Crystal, Symmetry, Case, Functional, Direction-averaged surface stress (tensile positive) [N/m]
PrSn2, Cmmm, "(010) surface plane, outermost layer Sn, subsurface Pr", r2SCAN, -0.9
K2CdPb, Cmcm, "(100) surface plane, outermost layer K, subsurface CdPb", r2SCAN, 0.4
La2TeS2, P-3m1, "(01-11) surface plane, outermost layer S, subsurface La", r2SCAN+rVV10, 1.3
CuHg2GaTe4, I-42m, "(001) surface plane, outermost layer a half layer of Hg, subsurface 2 Te", r2SCAN+rVV10, 0.3
Cu2FeSnSe4, I-42m, "(101) surface plane, outermost layer a half layer of Sn, subsurface Se", r2SCAN, 0.5
YAgSb2, P4/nmm, "(102) surface, ending in AgSb over Y", r2SCAN, 0.3
TiTaN2, P4/mmm, "(100) surface plane, outermost layer a half layer of TaN, subsurface TiN", r2SCAN, 3.2
Eu2AuGe3, Fmmm, "(001) surface, ending in half a plane of Eu over 2 Ge", r2SCAN, 0.8
CaSn2F6, P-1, "(001) surface plane, outermost layer F, subsurface Sn", r2SCAN+rVV10, 0.1
Zr2V2C3, C2/m, "(100) surface plane, outermost layer a half layer of C, subsurface Zr", r2SCAN, -0.5
La2S3, Pnma, "(100) surface plane, outermost layer S, subsurface S and LaS", r2SCAN+rVV10, 0.7
Co2ZnGe, Fm-3m, "(111) surface plane, outermost layer a half layer of Zn, subsurface Co", r2SCAN, 1.9